Experiment gives ZrO2 (phase not stated) an electron affinity of 2.5 eV. Within PBE, a (1 0 0)-oriented polar orthorhombic zirconia surface (t<sub>film</sub> = 10.5 Å) is found to have a CBM depth below vacuum of 3.7 eV.

Within PBE, a (1 1 0)-oriented GeSiO<sub>4</sub> surface (C222<sub>1</sub>) (t<sub>film</sub> = 5.1 Å) is found to have a CBM depth below vacuum of 4.3 eV.

A sheet of Ga2SeS (R3m) (1 layer) was studied in r2SCAN+D3(BJ) (remark: doubtful), where its CBM depth below vacuum equals 3.8 eV.

A 2D form of HfZrS<sub>4</sub> (C2/m) (3L) was studied in HSE06, where its CBM depth below vacuum equals 5.0 eV.

Experiment gives BN (cubic, F-43m) an electron affinity of -0.3 eV. A 2D form of boron nitride (BN) (P-6m2) (3L) was studied in rev-vdW-DF2, where its CBM depth below vacuum equals 1.6 eV.

Within PBE, the (11-20) surface of Li4CdP2 (R-3m) (8.7 Å film) is found to have a CBM depth below vacuum of 3.2 eV.

The (100) surface of MgZn4S5 (Imm2) (7.6 Å film) was studied in LDA, where its CBM depth below vacuum equals 3.5 eV.

The (11-20) surface of MnZn4Se5 (R3m) (6.1 Å film) was studied in AM05, where its CBM depth below vacuum equals 4.3 eV.

Within PBE, a (0 1 0)-oriented MgZn<sub>2</sub>O<sub>3</sub> surface (Imm2) (t<sub>film</sub> = 19.6 Å) is found to have a CBM depth below vacuum of 4.6 eV.

a (1 1 0)-oriented YAl<sub>2</sub>N<sub>3</sub> surface (Cmc2<sub>1</sub>) (t<sub>film</sub> = 15.0 Å) was studied in LDA, where its CBM depth below vacuum equals 1.9 eV.

A 2D form of GeSb<sub>2</sub>SeTe<sub>3</sub> (R3m) (thickness 1 layer) was studied in r2SCAN+rVV10 (remark: doubtful), where its CBM depth below vacuum equals 4.0 eV.

Within PBE, the (0 1 0) face of HZO (HfZrO<sub>4</sub>) (Pmmn) (t<sub>film</sub> = 5.4 Å) is found to have a CBM depth below vacuum of 2.3 eV.

a (0 0 1)-oriented Na<sub>4</sub>ZnCdS<sub>4</sub> surface (I222) (t<sub>film</sub> = 10.9 Å) was studied in HSE06@PBE, where its CBM depth below vacuum equals 2.4 eV.

A sulfur atom occupying a selenium lattice site in a sheet of Al<sub>2</sub>TeSe (1 in every 12 substituted) was studied in PBE (remark: doubtful), where its CBM depth below vacuum equals 3.6 eV.

Within PBE, the (110) surface of TiS2 (I-42d) (7.6 Å film) (remark: doubtful: the cells may differ in a second way, such as a distortion that only some of them made, so their differences needn't come from the stated change) is found to have a CBM depth below vacuum of 5.6 eV.

In experiments on LiI (Fm-3m), the electron affinity is 1.4 eV. The (001) surface of LiI (Fm-3m) (8.9 Å film) was studied in LAK, where its CBM depth below vacuum equals 1.2 eV.

The (11-20) surface of CaAl2Si2 (P-3m1) (4.2 Å film) was studied in RPBE, where its CBM depth below vacuum equals 3.6 eV.

Experiment gives CdF2 (fluorite, Fm-3m) an electron affinity of 4 eV (single crystal, photoemission yield). Within PBEsol, a (1 1 0)-oriented fluorite cadmium fluoride surface (Fm-3m) (t<sub>film</sub> = 9.5 Å) is found to have a CBM depth below vacuum of 4.5 eV.

Within PBEsol, a (1 0 0)-oriented monoclinic InGaO<sub>3</sub> surface (C2/m) (t<sub>film</sub> = 19.1 Å) is found to have a CBM depth below vacuum of 4.9 eV.

Experiment gives CuInSe2 (I-42d) an electron affinity of 4.58 eV. The (11-20) surface of CuInSe2 (R3m) (8.2 Å film) was studied in PBEsol, where its CBM depth below vacuum equals 4.5 eV.

a (0 0 1)-oriented BaMoS<sub>4</sub> surface (I4<sub>1</sub>/a) (t<sub>film</sub> = 12.2 Å) was studied in r2SCAN, where its CBM depth below vacuum equals 4.6 eV.

Within HSE06@PBE, a (1 0 0)-oriented rutile germanium dioxide surface (P4<sub>2</sub>/mnm) (t<sub>film</sub> = 20.1 Å) is found to have a CBM depth below vacuum of 6.4 eV.

A 2D form of HfZrSnS<sub>6</sub> was studied in HSEsol, where its CBM depth below vacuum equals 5.3 eV.

A 2D form of Ge<sub>2</sub>SSe (P2<sub>1</sub>/m) (3L) was studied in rev-vdW-DF2, where its CBM depth below vacuum equals 3.8 eV.

A thin (11-20)-oriented layer of lithium gallium selenide (LiGaSe<sub>2</sub>) (~8 Å thick, indexed on the ordered crystal's axes) was studied in PBEsol, where its CBM depth below vacuum equals 4.5 eV.

a (11-20)-oriented InGaPAs surface (P3m1) (t<sub>film</sub> = 4.1 Å) was studied in PBE, where its CBM depth below vacuum equals 3.7 eV.

A 2D form of BiSbI<sub>6</sub> (R3) (2L) was studied in PBE+D3, where its CBM depth below vacuum equals 3.9 eV.

a (1 1 0)-oriented zinc blende aluminum phosphide surface (t<sub>film</sub> = 7.7 Å) was studied in r2SCAN, where its CBM depth below vacuum equals 4.4 eV.

a (11-20)-oriented InGa<sub>2</sub>Al<sub>2</sub>As<sub>5</sub> surface (R3m) (t<sub>film</sub> = 4.0 Å) was studied in LDA, where its CBM depth below vacuum equals 3.9 eV.

Within HSE06@PBE, the (1 0 0) face of hafnium germanate (HfGeO<sub>4</sub>) (Cmmm) (t<sub>film</sub> = 13.0 Å) is found to have a CBM depth below vacuum of 6.4 eV.

Measurements on TlI (Cmcm) find an electron affinity of 3 eV. A 2D form of thallium iodide (TlI) (Cmcm) (2L) was studied in HSE06@PBE, where its CBM depth below vacuum equals 2.6 eV.

The (0001) face of indium sulfide (In<sub>2</sub>S<sub>3</sub>) (R-3c) (t<sub>film</sub> = 8.9 Å) was studied in PBEsol, where its CBM depth below vacuum equals 5.1 eV.